Simulation summary

Calculations on Fe5Pt3 (space group #139) (constrained to the Fe5Co3 lattice) with PBEsol yield an elastic tensor component C44 of 150.5 GPa and a maximum site-projected spin moment of 2.360 μ_B.

Calculations on Y3Tl (space group #221) (biaxially strained by -1.5% in the (111) plane) with r2SCAN (remark: without LO-TO splitting) yield a top zone-centre optical mode of 177 cm^-1.

Calculations on BaAg2SnSe3Te (space group #1) (biaxially strained by -3% in the (001) plane) with PBEsol yield a strain energy per atom of 7.793 meV/atom and a mean in-plane stress σ_∥ (positive = tensile) of -1.464 GPa.

With HSE06, we obtain for UAuAs2 (space group #129) a magnetic moment per atom of 0.56 Bohr magnetons per atom.

With PBEsol, we obtain for NbFe2Co8 (space group C2/m) (+3.6% shear strain between [010] and [100]) an average nearest-neighbor distance ⟨d_NN⟩ of 2.397 Å, a minimum distance from Fe to its nearest neighbors of 2.387 Å and a maximum first-shell Fe–neighbour separation r_max of 2.567 Å.

Calculations on Mg3CdZn2S6 (space group #8) with PET-MAD-S 1.6 (machine-learned potential) yield a heat of formation of -1.31 eV per atom.

Calculations on Ca2NiPdO6 (space group #148) (R-3 chemical order, 100% hetero-pairs) with PBEsol+U (remark: doubtful: it includes the strain energy of another functional's geometry) yield an E − E(R3 ordering) of 1.667 meV/atom.

With SevenNet-0 (machine-learned potential), we obtain for CsRb2ReO4 (space group #113) a heat of formation of -1.58 eV per atom.